Within r2SCAN with HSE06 band edges, IrSi/Si(110), with interfacial Al (remark: this method failed its lab check) is found to have a Schottky barrier height for electrons of 0.57 eV and a Schottky barrier height for holes of 0.55 eV.